Computed values

Crystal  System  Functional  Remark  Result
polar o-phase (Pca21) Hf0.5Zr0.5O2 (011) film with 8 layers of metal ions and vacuum on both sides  Ps along c, interleaved Hf and Zr atomic layers, each surface carrying 3 H2O and the positive one donating 1 H⁺ to the negative one, counts per 37 Å² cell  r2SCAN+rVV10  not checked against measurements  average metal–oxygen bond distance for O bonded to 3 cations at the negatively poled surface 2.10 Å; mean Bader charge qB of oxygen with 3 cation neighbours at the negatively polarised face -1.30 e; average cation–OH bond length for 1-fold coordinated OH on the negative polar surface 2.13 Å; mean Bader charge on OH bonded to 1 cation at the negative polar face -0.69 e; ⟨d(M–OH)⟩ for μ_2-OH on the P− face 2.22 Å; ⟨q_Bader⟩ for OH coordinated by 2 cations on the negative polar face -0.71 e
a free-standing (101) film of 8 cation layers cut from polar orthorhombic (Pca21) HfO2  polar axis c, with 2 H2O taken up on each face and 1 × (H⁺ taken off on the positive face and H⁺ added on the negative face) per 36 Å² cell  r2SCAN+rVV10  not checked against measurements  mean M–(μ_3-O) bond distance on the face with positive bound charge 2.11 Å; average Bader charge of 3-fold coordinated O on the positive polar surface -1.31 e; mean bond distance to the cation for 1-coordinate OH on the positively polarised face 1.96 Å; average Bader charge of OH coordinated to 1 cation on the positively polarized surface -0.65 e; avg. OH–cation bond length (CN 2, positive polar face) 2.14 Å; mean Bader charge on OH bonded to 2 cations at the positive polar face -0.68 e
slab model of the cubic ZrO2 (111) surface (Fm-3m, free-standing, 3 cation layers)  uncovered surfaces, symmetry kept fixed  r2SCAN+rVV10  not checked against measurements; keeps its phase only while its symmetry is held  ⟨M–O⟩ bond length of 3-coordinated surface O atoms 2.22 Å; average Bader charge of 3-fold coordinated surface O -1.35 e; ⟨M–O⟩ bond length of 4-coordinated surface O atoms 2.19 Å; average Bader charge of 4-fold coordinated surface O -1.36 e
a free-standing (01-12) film of 14 cation layers cut from α (corundum, R-3c) Al2O3  indexed on a 4.8 × 4.8 × 13.0 Å cell, bare  r2SCAN+rVV10  not checked against measurements  ⟨M–O⟩ bond length of 3-coordinated surface O atoms 1.84 Å; average Bader charge of 3-fold coordinated surface O -1.65 e; ⟨M–O⟩ bond length of 4-coordinated surface O atoms 1.93 Å; average Bader charge of 4-fold coordinated surface O -1.68 e
6-cation-layer α-Ga2O3(0001) slab (corundum, R-3c) in vacuum  Miller indices referred to a 5.0 × 5.0 × 13.4 Å cell, 2 H2O adsorbed per 22 Å² surface cell on each side  r2SCAN+rVV10  not checked against measurements  ⟨M–O⟩ bond length of 3-coordinated surface O atoms 1.89 Å; average Bader charge of 3-fold coordinated surface O -1.30 e; mean d(M–OH) for surface OH bonded to 1 cation 1.83 Å; mean Bader charge qB of surface OH ligands bound to 1 metal centre -0.65 e; ⟨M–OH⟩ bond length for surface OH shared by 3 metal centers 2.03 Å; average Bader charge per surface OH group with 3 cation neighbors -0.66 e